Computed values

rev-vdW-DF2 gives the Si2I6 crystal (molecular crystal, space group R-3, Z = 1 in the primitive cell) a density ρ of 4.144 g/cc, a lattice constant a of 7.172 Å, a lattice constant c of 22.063 Å and a lowest optic mode frequency at the Brillouin-zone centre of 28 cm^-1. rev-vdW-DF2 predicts that a single Ru_Si defect in the first atomic layer of Co/Si-terminated CoSi(100) has a z(Ru) − z(top atoms of clean surface) of 0.13 Å, a Δr(Ru) relative to the lattice site of 0.22 Å, a shortest Ru–Co distance of 2.38 Å, a shortest Ru–Si distance of 2.59 Å, a Bader charge of the ruthenium atom of -0.15 e and a largest shift in a host atom's position of 0.08 Å. RPBE gives V_Ti-mediated Re_Ti diffusion in TiN (path: the lowest for long-range travel) (remark: not checked against measurements) an E_mig of 3.73 eV. r2SCAN+rVV10 gives adsorbed Cl2 on a bare monoclinic ZrO2 (-111) surface (0.75 intact molecules per nm²) (remark: at best metastable, as a reacted form is lower in r2SCAN+rVV10) a shortest Cl-Zr bond length between adsorbate and surface of 2.68 Å and a largest adsorption-induced change in Cl-Cl bond length of 0.081 Å. RPBE predicts that orthorhombic Mo2CoB2 in Immm (remark: not checked against measurements) has a ħ²ω_p² (Drude, E ∥ a) of 15.2 eV², a b-axis Drude plasma energy squared of 19.8 eV² and a squared Drude plasma frequency (ħω_p)² along c of 12.0 eV². RPBE ΔSCF on r2SCAN+rVV10 geometries predicts that an N atom (bonded to O, and to 3 W of the surface) of intact adsorbed NO on clean W(110) surface (at a coverage of 0.88/nm²) (remark: its lab check passed, but had no case like this; at best metastable, as a reacted form is lower) has a N 1s BE (vs. EF, one-point calibration to experiment) of 398.30 eV. PBEsol predicts that substitutional Cr solute on the Ru site at the core of a basal-slip ⟨a⟩ edge dislocation in hexagonal Ru in P63/mmc (dislocation with 1/3⟨11-20⟩ Burgers vector on the (0001) slip plane, line parallel to ⟨1-100⟩, supercell length 9.3 Å per defect along the line) has a Cr nearest-neighbour distance in bulk of 2.6 Å and a q_Löwdin(Cr), bulk of 0.34 e. RPBE//rev-vdW-DF2 predicts that Hf(HN(CH3)2)(NH2) adsorbed on Hf/N-terminated HfN(100) (remark: the same calculation in rev-vdW-DF2 missed its lab check; the program warned about an electronic state) has a formation energy w.r.t. Hf(s) + CH4(g) + NH3(g) + H2(g) of 2.13 eV. r2SCAN gives an O atom (bonded to 1 In, 1 Ga and 1 Zn; 2.71 Å from the defect) at an O vacancy holding one H (charge -1; as H on metal; the missing O was bonded to 1 In and 2 Ga; nearest metals Ga at 1.6 Å, In at 1.6 Å, Ga at 2.2 Å, In at 3.1 Å and Ga at 3.6 Å) in amorphous InGaZnO4 (cooled at 3 K/ps) (remark: such values missed their lab check; a learned potential made the glass; metals trap two of the electrons, and in HSE06 such forms are almost never as stable as charge +1) a nuclear quadrupole coupling constant C_Q of ¹⁷O of 4.31 MHz and an asymmetry parameter η of the electric field gradient tensor of 0.26. HSE06-D3(BJ)//r2SCAN+rVV10 gives the reaction SiCl4(g) → SiCl3* + Cl* (dissociative adsorption) at two top atoms that surface each other across a trough (bare Si and bare Si) on Si(110) surface with all other surface sites capped by H (surface cell area 1.25 nm²) (remark: r2SCAN+rVV10 missed its lab check on barriers) an Ea from the adsorbed state of 0.59 eV, an apparent activation energy (TS relative to the separated reactants) of 0.11 eV, a reverse barrier of 2.60 eV and an overall reaction barrier, maximum energy rise from any state to a subsequent state of 0.59 eV. PBEsol gives a substitutional Rh impurity at the Al site (Rh_Al) in cubic RuAl in Pm-3m (remark: not checked against measurements) a relative formation energy of Rh (most stable site = 0) under extreme Ru-rich conditions, at which a native defect forms at no energy cost of 1.00 eV, a relative formation energy of Rh (most stable site = 0) under extreme Al-rich conditions, at which a native defect forms at no energy cost of 3.27 eV and a formation energy relative to the most stable Rh site, at the midpoint of the chemical potential range of 2.14 eV. r2SCAN molecular dynamics gives one impact of a neutral 25 eV Cl atom on bare monoclinic HfO2(-111) slab (incident at 90° to the surface plane, undeflected path 0.80 Å from O and 1.59 Å from Hf, respectively 1.2 and 1.2 Å beneath the highest host atom, depth positive below that atom, target temperature 0 K) (remark: one trajectory, not a mean) an instantaneous penetration depth of the projectile at 0.8 fs of -2.91 Å, an instantaneous penetration depth of the projectile at 6.1 fs of -2.28 Å, an instantaneous penetration depth of the projectile at 11.5 fs of -1.65 Å, an instantaneous penetration depth of the projectile at 16.8 fs of -1.02 Å, an instantaneous penetration depth of the projectile at 22.3 fs of -0.39 Å and an instantaneous penetration depth of the projectile at 28.8 fs of 0.22 Å. r2SCAN ΔSCF on r2SCAN+rVV10 geometries gives a surface O atom (bonded to 3 Ir, and to Ti of the adsorbate; 0.1 Å above the adsorbate-free surface's top heavy atom) beside intact adsorbed TiCl4 on Ir(111), with a quarter layer of O in fcc hollows (2×2) (coverage 0.98 per nm²) (remark: its lab check passed, but had no case like this) an O 1s BE (vs. EF, one-point calibration to experiment) of 530.49 eV. rev-vdW-DF2 gives AlH(Me-amd) adsorbed on Co(0001) (Me-amd: N,N'-dimethylacetamidinate) an Al-H bond length of the adsorbed species of 1.91 Å. ωB97M-V//ωB97X-D3(BJ) gives the gas-phase dissociation TeOBr2⁻ → TeBr2⁻ + O (remark: not checked against measurements) a dissociation energy D_0 of 3.55 eV. ωB97M-V/SMD//B3LYP-D4 predicts that the reaction of HF with GeH2(OH)(SnH3) in water to give GeH2F(OH) and SnH4 (pure water as a continuum only, non-dissociated solutes at 1 mol/L) (remark: checked against only a few measurements; the continuum hydrates HF too weakly) has a reaction free energy at 25 °C of -39.6 kJ/mol and a change in electronic energy on reaction of -30.4 kJ/mol. r2SCAN+rVV10 gives Pca21 Y:ZrO2 (6.25% Y on the cation sublattice, 1.56% compensating V_O on the O sublattice, dopants filling adjacent (001) cation planes in sequence) (Pbcm-mediated uniform switching, O displaced through the metal planes, Zr30Y2O63 supercell, no external stress) a saddle-point volume per cation site of 33.41 Å³ and a theoretical E_gap (at the transition state) of 3.4 eV. harmonic transition-state theory on r2SCAN+rVV10//rev-vdW-DF2 predicts that the reaction TiF4* + AlCl2* → AlCl2F* + TiF3* on Al-terminated γ-TiAl(110) (remark: the same calculation in rev-vdW-DF2 missed its lab check on barriers; the slab's lower magnetic state isn't used) has a log10 of the forward rate constant in s⁻¹ at 200 °C, per site at unit coverages of 6.7, a log10 of the forward rate constant in s⁻¹ at 300 °C, per site at unit coverages of 7.8 and a log10 of the forward rate constant in s⁻¹ at 400 °C, per site at unit coverages of 8.5. PBE0-D3(BJ) gives the gas-phase reaction HfCp2Me2 + HF → HfCp2MeF + CH4 a ΔrH(298 K) of -207.1 kJ/mol and a molar reaction entropy Δ_rS_m at 298 K and 1 bar of 1 J/(mol K). transition-state theory on HSE06-D3(BJ)//r2SCAN+rVV10 predicts that the reaction O-[C2H5]* + MoCl5 → O-MoCl4* + [C2H5]Cl at a full inhibitor layer of iodoethane (bound by EtI + H* → C2H5* + HI; 4.5 per nm²), less one molecule per cell, on a-Al2O3 (7.2 OH/nm²) (1.11 nm² surface unit cell, gas-phase pressure of 10 Pa) (remark: not checked against measurements; one patch of a glass that a learned potential made; the slab has a lower form; with estimated vibrations) has a log10[k(400 °C)/s⁻¹] for the adsorbed precursor state reacting of 3.3. ωB97M-V//r2SCAN+rVV10 gives the reaction Ga(CH3)3(g) + H* → Ga(CH3)2* + CH4(g) (exchange with a surface group; the molecule's C atom bonds to the surface group's H atom, and the rest of the molecule stays on the surface) at a surface N adatom on H-terminated AlN(0001)-(2×2) with N adatoms (surface cell area 1.00 nm²) (remark: not checked against measurements; a higher saddle may lie on the way) an Ea from the adsorbed state of 1.66 eV, an apparent activation energy (TS relative to the separated reactants) of 0.63 eV and a ΔE‡_rev (adsorbed products) of 1.88 eV. LAK on r2SCAN geometries gives Ga-substituted 3C-SiC (F-43m, 1.56% of the Si sublattice, dopant concentration 7.6×10²⁰ cm⁻³) (neutral dopants in a periodic supercell, undoped r2SCAN lattice parameters, without SOC) (remark: the same calculation in HSE06 missed its lab check) a hole optical mass of 0.805 m0 and a bare plasma frequency ωp of 1.14 eV. r2SCAN gives tetragonal Ca4In2N in I41/amd (r²SCAN geometry) a ⟨vF⟩ of 5.02 ×10⁵ m/s. r2SCAN predicts that antimony on a nitrogen site at an I1-type (0001) stacking fault in hexagonal InN in P63mc (charge state 0) has a Bader charge of Sb at the site nearest the fault plane of -0.74 e, a nearest-neighbor distance of Sb on the site nearest the fault plane of 2.62 Å, a Bader charge of Sb far from the fault of -0.76 e, a shortest bond length of Sb in the bulk-like region away from the fault of 2.619 Å and a V_rel (far from the fault) of 26.0 Å³.